DFT results

Hf2ZrS5Se (P3m1), -0.75% biaxial strain in the (0001) plane
functional: MACE-MPA-0+D3(BJ) (machine-learned potential)
strain energy per atom: 1.339 meV atom⁻¹
average in-plane stress (tensile positive): -1.313 GPa

cubic CsHgCl3, ε_[110] = -1.5%, uniaxial
functional: PBEsol+D3
strain energy per atom: 0.808 meV atom⁻¹
uniaxial tensile stress (negative in compression): -0.593 GPa

tetragonal Pb2SnS2Se (I4mm), ε_[100] = +0.5%, uniaxial
functional: PBEsol
strain energy per atom: 0.117 meV atom⁻¹
uniaxial tensile stress (negative in compression): 0.302 GPa

monoclinic Ga5AlP6 (Cm), +4.5% equibiaxial strain in (001), other strain components zero
functional: MACE-MPA-0 (machine-learned potential)
strain energy per atom: 47.50 meV atom⁻¹
average in-plane stress (tensile positive): 7.273 GPa

orthorhombic HgZn3Se2Te2 (Pmm2), ε_[100] = +1%, uniaxial
functional: Stillinger-Weber (force field)
strain energy per atom: 0.521 meV atom⁻¹
uniaxial tensile stress (negative in compression): 0.614 GPa

tetragonal CoNiAl2 (P4/mmm), biaxial ε_∥ = +3%, (001) plane
functional: PET-OMat-S (machine-learned potential)
strain energy per atom: 7.141 meV atom⁻¹
average in-plane stress (tensile positive): 3.856 GPa

orthorhombic PdNiZn2 (Pmmm), shear strain of +2.4% between the [100] and [001] directions
functional: PET-OMat-S (machine-learned potential)
strain energy per atom: 1.497 meV atom⁻¹
stress in shear: 1.479 GPa

monoclinic CoNi2Cu (P2/m), ε_[010] = -0.8%, uniaxial
functional: MACE-MPA-0 (machine-learned potential)
strain energy per atom: 0.579 meV atom⁻¹
uniaxial tensile stress (negative in compression): -2.105 GPa